MoP [P-6m2], +3% biaxial strain in the (11-20) plane, other dimensions held | PBEsol | lowest optical-branch frequency at the BZ center (negative for an imaginary mode): 359.4 cm-1
Sc2GeTe4 [#12] | PBEsol | lowest optical-branch frequency at the BZ center (negative for an imaginary mode): 66.98 cm-1 | average κ_L at 300 K: 1.737 W/m-K | directionally averaged lattice thermal conductivity at 300 K without isotope scattering: 1.749 W/m-K
silver manganese aluminum telluride AgMnAlTe3 [#8] | PBEsol (remark: not the ground state) | lowest optical-branch frequency at the BZ center (negative for an imaginary mode): 31.25 cm-1
lead bromide PbBr2 [#225] | revPBE0 | lowest optical-branch frequency at the BZ center (negative for an imaginary mode): 32.00 cm-1
SrBaRbO6I [#146] | PBEsol | lowest optical-branch frequency at the BZ center (negative for an imaginary mode): 79.53 cm-1 | average high-frequency dielectric constant: 3.226 | n_∞ (orientational average): 1.796 | signed birefringence (n_ε − n_ω): -0.070
GaAl3SbAs3 [R3m], -1.2% uniaxial strain along [1-100] | r2SCAN | lowest optical-branch frequency at the BZ center (negative for an imaginary mode): 47.37 cm-1
rubidium cadmium indium chloride RbCdInCl6 [#149] | SevenNet-l3i5 (machine-learned potential) | lowest optical-branch frequency at the BZ center (negative for an imaginary mode): 35.65 cm-1
ScTiP2 [P4/mmm] | PBEsol | lowest optical-branch frequency at the BZ center (negative for an imaginary mode): 151.6 cm-1 | phonon resistivity ρ_ph perpendicular to c at T = 300 K: 35.19 μΩ·cm | c-axis electron-phonon resistivity at 300 K: 20.90 μΩ·cm | e-ph coupling constant: 0.476 | electronic mean free path at T = 300 K: 4.963 nm
Zr2SnS2Se4 [#5] | r2SCAN+D3(BJ) | lowest optical-branch frequency at the BZ center (negative for an imaginary mode): 45.85 cm-1
Na2GeTeO6 [#148], same cell size and shape as Na2TiTeO6 | CAM-B3LYP+SOC | lowest optical-branch frequency at the BZ center (negative for an imaginary mode): 84.41 cm-1
hexagonal Gd2O2S | MACE-MPA-0 (machine-learned potential) | lowest optical-branch frequency at the BZ center (negative for an imaginary mode): 100.3 cm-1
hafnium selenide HfSe3 [#11] | r2SCAN+D3(BJ) | lowest optical-branch frequency at the BZ center (negative for an imaginary mode): 49.41 cm-1